DFT results

| Formula | Space group | Method | Result |
|---|---|---|---|
| Fr2OsCl6 | Fm-3m | r²SCAN+rVV10 | electron DOS mass m_de 10 m_0; N_c at 300 K 8.3e+20 cm^-3; separation between the lowest conduction band and the next one of the same spin 0.00 eV; separation between E_c↑ and E_c↓ 1.57 eV; effective mass of holes 13 m_0; DOS effective mass m*_DOS (holes) 12 m_0 |
| GeP2S6 | R3 | r²SCAN+rVV10 | electron DOS mass m_de 0.45 m_0; N_c at 300 K 7.6e+18 cm^-3; CB1–CB2 separation 2.43 eV; effective mass of holes 1.9 m_0; DOS effective mass m*_DOS (holes) 7.5 m_0; VB effective density of states at 300 K 5.1e+20 cm^-3 |
| CaZr2TeO8 | Cmmm | r2SCAN | electron DOS mass m_de 1.4 m_0; N_c at 300 K 4.2e+19 cm^-3; CB1–CB2 separation 1.69 eV; effective mass of holes 2.4 m_0; DOS effective mass m*_DOS (holes) 2.3 m_0; VB effective density of states at 300 K 9e+19 cm^-3 |
| NaGd3Ti2Sb2O14 | C2/m | r2SCAN | electron DOS mass m_de 1.8 m_0; N_c at 300 K 6.3e+19 cm^-3; separation between the lowest conduction band and the next one of the same spin 0.25 eV; separation between E_c↑ and E_c↓ 0.00 eV; effective mass of holes 1.7 m_0; DOS effective mass m*_DOS (holes) 2.0 m_0 |